Computed values

compound & symmetry & case & theory & remark & result \\
\hline
amorphous TiO$_{2}$ film surface with an areal OH density of 4.1/nm² & - & reaction [C2H3O2]* + Ru(tmm)(CO)3 → [C2H3O2]Ru(tmm)(CO)2* + CO (Ru(tmm)(CO)3 = tricarbonyl(trimethylenemethane)ruthenium) at a full inhibitor layer of acetic acid (bound by AcOH + OH* → C2H3O2* + H2O; 4.1 per nm²), 1.46 nm² surface unit cell, gas-phase pressure of 10 Pa & transition-state theory on optB88-vdW//r2SCAN+rVV10 & not checked against measurements; an unconfirmed saddle; one patch of a glass that a learned potential made; with estimated vibrations & log k (base 10, k in s⁻¹) for the surface reaction from the adsorbed state at 250 °C -5.0 \\
IGZO & P2/m & N$_{O}$–Va$_{O}$, ordered cations, at the O sites with nearest neighbours 2 Ga + 2 Zn (d$_{avg}$ = 1.99 Å) and 2 Ga + 2 Zn (d$_{avg}$ = 2.03 Å), spin moment 1 μB in the 0 charge state and 0 μB in the -1 charge state & HSE06 + one-dimensional multiphonon theory & one charge is never the lowest (negative U); such values missed their lab check badly, and real capture can be far faster & electron-capture cross section of the 0 charge state at room temperature, direct multiphonon process 7.1e-16 cm²; electron-capture cross section of the 0 charge state at 150 K, direct multiphonon process 2.1e-17 cm²; electron-capture cross section of the 0 charge state at 450 K, direct multiphonon process 2.8e-15 cm²; electron trapping coefficient at room temperature via direct multiphonon emission, trap charge state 0 prior to capture 1.7e-08 cm³/s; E$_{σ}$ for electron capture near 300 K, initial charge state q = 0 0.10 eV \\
As substituting for Si at the Σ7 (321)[-111] symmetric tilt grain boundary in diamond-cubic Si & - & q = 0, boundary area per solute 1.66 nm² & DFT-r2SCAN & not checked against measurements; a carrier is delocalized, so it depends on the cell's size & min E$_{seg}$ vs. substitutional solute in bulk Si (E$_{seg}$ < 0: segregation favored) -0.46 eV \\
dissociation of adsorbed SiCl$_{2}$I into SiClI* and Cl* on Si-terminated TaSi$_{2}$(10-12) & - & - & harmonic transition-state theory on r2SCAN+rVV10//rev-vdW-DF2 & the same calculation in rev-vdW-DF2 missed its lab check on barriers & 200 °C forward rate constant, log10(k/s⁻¹) 9.9; 300 °C forward rate constant, log10(k/s⁻¹) 10.3; 400 °C forward rate constant, log10(k/s⁻¹) 10.6; log10 of the reverse rate constant in s⁻¹ at 300 °C, per site at unit coverages 8.2 \\
2H-MoS2 & P63/mmc & Al on Mo's site & DD-RSH-CAM & - & shortest Al–S bond length, q = 0 2.39 Å; aluminum displacement from the lattice site in the 0 charge state 0.02 Å; shortest Al–S bond length, q = -2 2.37 Å; aluminum displacement from the lattice site in the -2 charge state 0.02 Å \\
titanium disilicide & Fddd & P$_{i}$, another low site, P takes a site of Si and pushes that atom out, P next to 5 Si and 5 Ti, host Si displaced off the lattice sites, 0.21 Å from the nearest ideal Si site & r2SCAN+rVV10 on rescaled r2SCAN geometries & not checked against measurements; a lower, broken-up form of the interstitial isn't counted & relative energy (above r2SCAN's most stable site, which has P next to 4 Si and 4 Ti, host Si displaced off the lattice sites; without zero-point energy) 0.03 eV \\
C on Si's site with added H near the interface of SiO2 on the polar faces of 4H-SiC & - & 0.8 Å into the 4H-SiC from interface 1, the Si face, (0001), of 4H-SiC against SiO2 & DFT-HSE06 & one site in one model; not checked against measurements & binding energy (positive if bound) relative to interstitial H 7.0 Å into the 4H-SiC (Fermi level at the CBM of 4H-SiC) 2.39 eV \\
pristine (100) surface of TiN & - & reaction Ru(tmm)(CO)3 → C7H5O3Ru* + H* (by C-H scission, with the H going to the surface's N; Ru(tmm)(CO)3 = tricarbonyl(trimethylenemethane)ruthenium), 1.16 nm² surface unit cell, gas-phase pressure of 10 Pa & transition-state theory on rev-vdW-DF2//r2SCAN+rVV10 & this method missed its lab check on sticking probabilities; with estimated vibrations & log k (base 10, k in s⁻¹) for the surface reaction from the adsorbed state at 250 °C -2.4 \\
the gas-phase dissociative ionization e⁻ + Zr(NMe2)2(OH)2 → Zr(NMe2)2(OH)⁺ + OH + 2 e⁻ & - & - & PBE0-D3(BJ)//ωB97X-D3(BJ) & not checked against measurements & 0 K thermochemical threshold energy 10.72 eV \\
N(O) substitutional point defect at the 180° domain wall with (100) wall plane in FE orthorhombic Pca2_1 Hf$_{0.5}$Zr$_{0.5}$O$_{2}$ & - & DW with tetragonal motif retained and polar layers lined up, [001] layered cation order, net defect charge -1 e, frac. coords (0.25, 0.25, 0.25) in the nonpolar parent, O site (CN 4), 51 Å² of DW per defect & LDA on r2SCAN+rVV10 geometries & not checked against measurements; uncorrected for its images' field, which can attract the wall & absolute domain-to-domain energy difference of the defect 0.017 eV \\
clean Si(001)-(2×1) & - & reaction SiH4(g) → SiH3* + H* (dissociative adsorption) at neighbouring atoms of two dimers in one row (bare Ge and bare Ge), cell cross-section 2.36 nm² parallel to the surface & rev-vdW-DF2//r2SCAN+rVV10 & not checked against measurements; a state with two lone dangling bonds may have a lower, spin-polarized form & reaction energy relative to the separated reactants -1.03 eV \\
a-In–Ga–Zn–O with cation ratio In:Ga:Zn = 5:1:3 & - & In atom (bonded to 6 O at 2.08 to 2.54 Å), sample 3, generated by quenching, no defect introduced & r2SCAN with semicore states & such values missed their lab check, which had only other elements; a learned potential made the glass & ¹¹⁵In C_Q 291 MHz \\
individual Ir adatom on top of the second pseudomorphic Ir layer on Ru(0001) & - & - & transition-state theory on RPBE with r2SCAN+rVV10's prefactor & not checked against measurements; the added element's arrangement is assumed & adatom hop rate per path along the easy diffusion direction at 25 °C 96000 s⁻¹; adatom hop rate per path along the easy diffusion direction at 100 °C 3e+06 s⁻¹; adatom hop rate per path along the easy diffusion direction at 250 °C 1.5e+08 s⁻¹; adatom hop rate per path along the easy diffusion direction at 400 °C 1.3e+09 s⁻¹ \\
hydroxylated β-Ga2O3(010), with 5.8 terminal OH and 5.8 bridging OH per nm², after adsorbing 1.5 HF per nm² & - & reaction HF(g) → HF(surface, split or whole), 1.37 nm² cell & HSE06//r2SCAN+rVV10 & not checked against measurements & cumulative average reaction energy up to this coverage, starting from zero -1.12 eV; mean reaction energy between 0.7 nm⁻² and this coverage -1.11 eV \\
the aqueous oxidation of the Si-Ge bond of SiH2(OH)-GeH3 (a cluster model of SiGe) by peracetic acid & - & 3 further explicit waters, etchant at 1 mol/L, multistep oxidation & LC-ωPBE-D3(BJ)/SMD//B3LYP-D4 & this method missed its lab check; ωB97M-V's barriers for Ge and SiGe are far above those from measured etch rates & effective activation Gibbs energy at 25 °C (maximum rise above the lowest preceding minimum, reactants included) 102.1 kJ/mol; log10 of the pseudo-first-order Eyring rate constant per bond in s⁻¹ at 25 °C and 1 mol/L etchant -5.1 \\
gas-phase reaction Al(CH3)3 + HOSiH2OSiH2OH → Al(OSiH2OSiH2OH)(CH3)2 + CH4 & - & path: proton relay through the neighboring OH; second reactant: a molecular model of a pair of neighbouring silanols; surface modeled: silica & transition-state theory with Eckart tunneling on PBE0-D3(BJ)//ωB97X-D3(BJ) & not checked against measurements; the direct proton transfer may be lower; overstated, as the saddle lies below the reactants & log10 rate constant (cm3 molecule-1 s-1, 100 °C, high-P limit) -10.7; log10 rate constant (cm3 molecule-1 s-1, 200 °C, high-P limit) -11.7; log10 rate constant (cm3 molecule-1 s-1, 300 °C, high-P limit) -12.3; log10 rate constant (cm3 molecule-1 s-1, 400 °C, high-P limit) -12.8 \\